Computed values

Co2Pt2Ni3 [C2/m] / PBEsol+DMFT / largest persistent d-electron local moment in the paramagnet: 1.168 μB / maximum instantaneous local moment of a d shell: 1.747 μB / QP mass enhancement: 2.369
PdPt$_4$Ni$_3$ [I4/mmm], (110) biaxial strain, ε = +0.5% / PBEsol+DMFT / largest persistent d-electron local moment in the paramagnet: 0.411 μB / maximum instantaneous local moment of a d shell: 1.073 μB / QP mass enhancement: 1.581
Cs$_2$FeBrF$_6$ [I4/mmm], under uniaxial strain of -1.2% in the [110] direction / PBEsol+DMFT / largest persistent d-electron local moment in the paramagnet: 4.791 μB / maximum instantaneous local moment of a d shell: 4.811 μB
V$_3$NP [I4/mcm] / PBEsol+DMFT / largest persistent d-electron local moment in the paramagnet: 0.546 μB / maximum instantaneous local moment of a d shell: 1.931 μB / QP mass enhancement: 1.440
hexagonal cesium vanadium trichloride [P6$_3$/mmc] / PBEsol+DMFT / largest persistent d-electron local moment in the paramagnet: 2.946 μB / maximum instantaneous local moment of a d shell: 3.024 μB
Mn$_4$NiAl$_5$ [P4/mmm], (100) biaxial strain, ε = -2% / PBEsol+DMFT / largest persistent d-electron local moment in the paramagnet: 2.398 μB / maximum instantaneous local moment of a d shell: 2.857 μB
CrV2WN4 [P-6m2], -1.5% uniaxial strain along [0001] / PBEsol+DMFT / largest persistent d-electron local moment in the paramagnet: 0.529 μB / maximum instantaneous local moment of a d shell: 1.972 μB / QP mass enhancement: 1.338
CrV$_2$CN$_2$ [I4/mmm], with the lattice vectors of CrNb$_2$CN$_2$ / PBEsol+DMFT / largest persistent d-electron local moment in the paramagnet: 1.720 μB / maximum instantaneous local moment of a d shell: 2.445 μB
SmPdGe [Cmcm], with the lattice vectors of SmAuGe / PBEsol+DMFT / largest persistent d-electron local moment in the paramagnet: 0.025 μB / maximum instantaneous local moment of a d shell: 0.767 μB / QP mass enhancement: 1.011
Ni$_7$Pb [Fm$\bar{3}$m] / PBEsol+DMFT / largest persistent d-electron local moment in the paramagnet: 0.320 μB / maximum instantaneous local moment of a d shell: 1.049 μB / QP mass enhancement: 2.151
VW$_3$S$_4$Te$_4$ [P3m1] / PBEsol+DMFT / largest persistent d-electron local moment in the paramagnet: 0.873 μB / maximum instantaneous local moment of a d shell: 2.108 μB / QP mass enhancement: 1.502
Nb$_3$B$_2$ [P4/mbm] / PBEsol+DMFT / largest persistent d-electron local moment in the paramagnet: 0.000 μB / maximum instantaneous local moment of a d shell: 1.693 μB / QP mass enhancement: 1.070
Ta$_2$CrFe [P4$_2$/mmc] / PBEsol+DMFT / largest persistent d-electron local moment in the paramagnet: 0.424 μB / maximum instantaneous local moment of a d shell: 1.816 μB / QP mass enhancement: 1.390
V$_3$CdN$_2$ [P6$_3$/mmc] / PBEsol+DMFT / largest persistent d-electron local moment in the paramagnet: 0.308 μB / maximum instantaneous local moment of a d shell: 1.887 μB / QP mass enhancement: 1.413
NbVBr$_6$ [P$\bar{3}$1m] / PBEsol+DMFT / largest persistent d-electron local moment in the paramagnet: 2.651 μB / maximum instantaneous local moment of a d shell: 2.861 μB
Y$_3$FeMg$_5$ [P$\bar{6}$2m] / PBEsol+DMFT (remark: not the ground state) / largest persistent d-electron local moment in the paramagnet: 1.914 μB / maximum instantaneous local moment of a d shell: 2.283 μB / QP mass enhancement: 2.527
TiPtSe$_4$ [P2/m], with the lattice vectors of TiPtS$_4$ / PBEsol+DMFT / largest persistent d-electron local moment in the paramagnet: 0.098 μB / maximum instantaneous local moment of a d shell: 1.487 μB / QP mass enhancement: 1.082
SiMnSe4 [C2/m], +1% biaxial strain in the (100) plane, other dimensions held / PBEsol+DMFT / largest persistent d-electron local moment in the paramagnet: 3.166 μB / maximum instantaneous local moment of a d shell: 3.398 μB
L12 Fe3Pt [Pm-3m], +0.5% biaxial strain in the (111) plane / PBEsol+DMFT / largest persistent d-electron local moment in the paramagnet: 2.221 μB / maximum instantaneous local moment of a d shell: 2.614 μB
NiSiP$_2$ [P$\bar{4}$m2] / PBEsol+DMFT / largest persistent d-electron local moment in the paramagnet: 0.085 μB / maximum instantaneous local moment of a d shell: 1.019 μB / QP mass enhancement: 1.235
VO (vanadium monoxide) [P4/nmm] / PBEsol+DMFT / largest persistent d-electron local moment in the paramagnet: 0.552 μB / maximum instantaneous local moment of a d shell: 1.810 μB / QP mass enhancement: 1.875
Ta$_2$MnCuPt$_{12}$ [I4/mmm], (001) biaxial strain, ε = -1% / PBEsol+DMFT / largest persistent d-electron local moment in the paramagnet: 4.011 μB / maximum instantaneous local moment of a d shell: 4.099 μB
VNi$_7$Ge$_2$ [I4/mmm] / PBEsol+DMFT / largest persistent d-electron local moment in the paramagnet: 0.274 μB / maximum instantaneous local moment of a d shell: 1.912 μB / QP mass enhancement: 1.321
gamma-nickel orthosilicate, under uniaxial strain of -0.5% in the [111] direction / PBEsol+DMFT / largest persistent d-electron local moment in the paramagnet: 1.878 μB / maximum instantaneous local moment of a d shell: 1.910 μB
Ba3CoTa2O9 [P-3m1] / PBEsol+DMFT / largest persistent d-electron local moment in the paramagnet: 2.862 μB / maximum instantaneous local moment of a d shell: 2.892 μB
Rh$_5$Ni$_3$ [Cmmm] / PBEsol+DMFT / largest persistent d-electron local moment in the paramagnet: 0.278 μB / maximum instantaneous local moment of a d shell: 1.304 μB / QP mass enhancement: 1.539
Mn$_4$Fe$_2$GeSi [P$\bar{4}$m2] / PBEsol+DMFT / largest persistent d-electron local moment in the paramagnet: 2.444 μB / maximum instantaneous local moment of a d shell: 2.850 μB
TiCo4Pt3 [I4/mmm], at 9 GPa / PBEsol+DMFT / largest persistent d-electron local moment in the paramagnet: 0.692 μB / maximum instantaneous local moment of a d shell: 1.596 μB / QP mass enhancement: 1.962
Nb$_2$FeIr$_2$CoAl$_2$ [P$\bar{4}$m2] / PBEsol+DMFT / largest persistent d-electron local moment in the paramagnet: 1.374 μB / maximum instantaneous local moment of a d shell: 2.028 μB
PbRuO$_3$ [P2$_1$/m], under an applied pressure of 8 GPa / PBEsol+DMFT / largest persistent d-electron local moment in the paramagnet: 0.092 μB / maximum instantaneous local moment of a d shell: 1.492 μB
MnGa$_2$ [P4/mmm] / PBEsol+DMFT / largest persistent d-electron local moment in the paramagnet: 1.511 μB / maximum instantaneous local moment of a d shell: 2.408 μB / QP mass enhancement: 3.429
Mn$_7$Ge [Fm$\bar{3}$m] / PBEsol+DMFT / largest persistent d-electron local moment in the paramagnet: 3.609 μB / maximum instantaneous local moment of a d shell: 3.747 μB